- an O vacancy near the interface of nitrided SiO2 on the polar faces of 4H-SiC, 0.6 Å into the amorphous SiO2 from interface 2, the C face, (000-1), of 4H-SiC against nitrided SiO2, total charge 0, reaction: Si-C + H2 → Si-H + H-C: RPBE (remark: one path at one site in one model; may include a change elsewhere in the stack; not checked against measurements) relative energy of the transition state (zero: separated neutral site and H2 gas molecule) 2.80 eV, energy of the final state with respect to the neutral site plus free H2 0.58 eV
- interfacial O vacancy in La-doped HfO2/SiO2 on Si(001), 4.8 Å into the amorphous HfO2 from interface 2, the first interface of SiO2 with HfO2, total charge 0, reaction: the O vacancy + H2 → 2 H on its cations: r2SCAN+rVV10 (remark: one path at one site in one model; not checked against measurements) relative energy of the transition state (zero: separated neutral site and H2 gas molecule) 0.21 eV, energy of the final state with respect to the neutral site plus free H2 -2.04 eV
- O-vacancy defect close to the Al2O3-on-InAs(001) interface (InAs termination: In), 0.4 Å into the amorphous Al2O3 from interface 1, the upper cation-terminated (001) face of InAs against Al2O3, total charge 0, reaction: the O vacancy + H2 → 2 H on its cations: HSE06 (remark: one path at one site in one model; the H2 is bound to the site; an end point may not be fully relaxed; may include a change elsewhere in the stack; not checked against measurements) relative energy of the transition state (zero: separated neutral site and H2 gas molecule) 0.66 eV, energy of the final state with respect to the neutral site plus free H2 -0.31 eV
- an O vacancy near the interface of amorphous La2O3 on amorphous SiO2, 2.4 Å into the amorphous La2O3 from interface 1, total charge 0, reaction: the O vacancy + H2 → 2 H on its cations: r2SCAN (remark: one path at one site in one model; a doubtful saddle; no saddle lies above both ends; a lower spin state wasn't relaxed; not checked against measurements) relative energy of the transition state (zero: separated neutral site and H2 gas molecule) 0.14 eV
- V_O near the a-La2O3/a-HfO2 interface, 0.5 Å into the amorphous HfO2 from interface 1, total charge 0, reaction: the O vacancy + H2 → 2 H on its cations: HISS (remark: one path at one site in one model; may include a change elsewhere in the stack; a lower spin state wasn't relaxed; not checked against measurements) relative energy of the transition state (zero: separated neutral site and H2 gas molecule) 1.84 eV
- non-defective Al-O bond near the SiO2-on-Al0.25Ga0.75N interface (polar faces), 0.1 Å into the amorphous SiO2 from interface 1, the metal face, (0001), of Al0.25Ga0.75N against SiO2, total charge 0, reaction: Al-O + H2 → Al-H + H-O: r2SCAN+rVV10 (remark: one path at one site in one model; not checked against measurements) relative energy of the transition state (zero: separated neutral site and H2 gas molecule) 0.67 eV, energy of the final state with respect to the neutral site plus free H2 0.61 eV
- V_O defect in the interface region of a-HfO2 on a-SiO2, interface model 2, 1.8 Å into the amorphous HfO2 from interface 1, total charge 0, reaction: among the atoms of the O vacancy + H2, a step that breaks Hf-O, Hf-O, Hf-H, Hf-H, Hf-O and Hf-O and forms Hf-H, Hf-H, Hf-O and Hf-H: r2SCAN (remark: one path at one site in one model; a more direct path may be much lower; not checked against measurements) relative energy of the transition state (zero: separated neutral site and H2 gas molecule) -0.52 eV
- an O vacancy near the interface of amorphous ZrO2 on amorphous Al2O3, 5.4 Å into the amorphous ZrO2 from interface 1, total charge 0, reaction: the O vacancy + H2 → 2 H on its cations: HSE06 (remark: one path at one site in one model; the H2 is bound to the site; a doubtful saddle; no saddle lies above both ends; more than one step, with one saddle converged; not checked against measurements) relative energy of the transition state (zero: separated neutral site and H2 gas molecule) 0.13 eV
- regular Hf-O bond in the near-interface region of HfO2 on the (0001) surface of GaN, 1.4 Å into the amorphous HfO2 from interface 1, the Ga face, (0001), of GaN against HfO2, total charge 0, reaction: among the atoms of Hf-O + H2, a step that breaks H-H and forms O-H, Hf-H and Hf-H: RPBE (remark: one path at one site in one model; a more direct path may be much lower; not checked against measurements) relative energy of the transition state (zero: separated neutral site and H2 gas molecule) 2.54 eV